Computed values

Formula; Case; Method; Remark; E_vac − E_VBM averaged over both surfaces [eV]; Mean electron affinity of the two faces [eV]; Computed band gap (counting any surface states) [eV]
free-standing HfO2 slab (parent phase: antipolar orthorhombic Pbca, orientation: (211), cation layers: 5); hkl for a 10.0 × 5.2 × 5.0 Å cell, ε_biax = +1.5%, bare; r²SCAN+rVV10; "not checked against measurements; the k-mesh can miss a band edge"; 6.97; 2.67; 4.3